{"formula": "gaseous WCl4(OH)", "case": "name: tetrachloro(hydroxo)tungsten", "xc": "G0W0@ωB97X-D3(BJ)//ωB97X-D3(BJ)", "remark": "not checked against measurements", "binding energy of occupied level 19 counted down from the HOMO, degenerate levels counted once [eV]": 32.3}
{"formula": "SiO2 on Si0.5Ge0.5(001) pseudomorphic to Si", "case": "Si dangling bond (backed by two Si and one Ge, a model of the Pb1 centre) near the interface, 1.0 Å into the Si0.5Ge0.5 from interface 1, total charge 0, reaction: Si-H → H in one of that atom's back bonds", "xc": "r2SCAN", "remark": "one path at one site in one model; the end is hardly a minimum; only H's modes are counted, with one too many at the saddle; the same calculation in HSE06 missed its lab check", "change in forward barrier height due to zero-point energy, for hydrogen [eV]": -0.014, "ΔE_ZPE‡ (forward, D) [eV]": -0.010, "zero-point energy correction to the reverse barrier for hydrogen [eV]": -0.007, "ΔZPE‡_rev (D) [eV]": -0.005, "ΔZPE of reaction for H [eV]": -0.007, "ΔZPE of reaction for D [eV]": -0.005}
{"formula": "wurtzite ZnO with Cd on 25% of the cation sites", "case": "(0001) film at -3% biaxial strain, one quasi-random Zn36Cd12O48 cell", "xc": "r²SCAN+rVV10", "remark": "not checked against measurements", "static relative permittivity εr normal to c at constant strain": 9.50, "ε∥(0) for E ∥ c at fixed strain": 10.02}
{"formula": "bare buckled-dimer Ge(100)-p(2×2) + F (6.3 nm⁻²)", "case": "recoil ejection of GeF from the surface, individual trajectory after a 6.209 eV surface-normal kick toward the vacuum on GeF as a whole, linked to the slab by 3 Ge–Ge bonds, its Ge located 1.64 Å below the uppermost atom, 1.28 nm² cell at 0 K", "xc": "r²SCAN molecular dynamics", "kinetic energy of the GeF centre-of-mass motion normal to the surface after 15.37 fs [eV]": 5.38, "kinetic energy of the GeF centre-of-mass motion normal to the surface after 31.95 fs [eV]": 3.74, "kinetic energy of the GeF centre-of-mass motion normal to the surface after 50.79 fs [eV]": 2.69, "kinetic energy of the GeF centre-of-mass motion normal to the surface after 73.67 fs [eV]": 2.21, "kinetic energy of the GeF centre-of-mass motion normal to the surface after 96.55 fs [eV]": 1.81, "kinetic energy of the GeF centre-of-mass motion normal to the surface after 122.71 fs [eV]": 1.40}
{"formula": "underdense amorphous InGaZnO4 of density 4.75 g/cm³", "case": "O atom (neighbours Zn at 2.08 Å (which has 4 O), In at 2.08 Å (5 O), In at 2.12 Å (4 O), Ga at 2.12 Å (5 O)), melt-quench model no. 6, without defects, 1 eV smearing, energy calibration from the experimental ZnO peak position", "xc": "r²SCAN with a full core hole", "remark": "such values missed their lab check; a learned potential made the glass", "O K-edge absorption onset at a cross section of 0.25 Mb [eV]": 531.45, "center of gravity of the O K-edge absorption from 528 to 548 eV [eV]": 538.46, "location of the 1st of 4 maxima in the O K-edge absorption cross-section [eV]": 535.5, "O K-edge photoabsorption peak location (no. 2 of 4) [eV]": 538.0, "O K-edge XAS peak energy E_peak (3rd of 4) [eV]": 543.1, "photon energy of the 4th of 4 absorption maxima at the oxygen K edge [eV]": 546.4}
{"formula": "gaseous Se(OMe)", "case": "name: methoxoselenium", "xc": "binary-encounter-Bethe (BEB) theory on G0W0 levels//ωB97X-D3(BJ)", "remark": "not checked against measurements", "70 eV total electron ionisation (EI) cross-section [Å²]": 8.99, "100 eV total electron ionisation (EI) cross-section [Å²]": 8.67, "200 eV total electron ionisation (EI) cross-section [Å²]": 6.81, "500 eV total electron ionisation (EI) cross-section [Å²]": 3.97, "1000 eV total electron ionisation (EI) cross-section [Å²]": 2.40}
{"formula": "interstitial H atom near the interface of Al0.5Ga0.5N strained in-plane to GaN(0001)", "case": "interface 1 (Ga-polar (0001) GaN vs Al0.5Ga0.5N), 6.3 Å into Al0.5Ga0.5N, nearest neighbours 1 Ga + 1 N for charge +1, 2 Al + 1 Ga for charge -1", "xc": "HSE06", "remark": "one site in one model; one charge is only metastable; the H stays a proton, with its electrons on the stack's own atoms; this method missed its lab check", "Et − Ev (+1/0), GaN [eV]": 3.68, "distance below the GaN CBM of the Fermi level at which charge states +1 and 0 have equal formation energy [eV]": -0.47, "Et − Ev (+1/0), Al0.5Ga0.5N [eV]": 3.91, "distance below the Al0.5Ga0.5N CBM of the Fermi level at which charge states +1 and 0 have equal formation energy [eV]": 0.24}
{"formula": "the reaction Al(C2H5)2(CH3O)* → Al(C2H5)(CH3O)* + C2H5* on Al-terminated D023-ZrAl3(110)", "xc": "r²SCAN+rVV10//rev-vdW-DF2", "remark": "the same calculation in rev-vdW-DF2 missed its lab check", "intrinsic activation energy of the surface step, from the adsorbed reactant [eV]": 0.04, "transition-state energy referenced to the vapor-phase reactant [eV]": -2.23}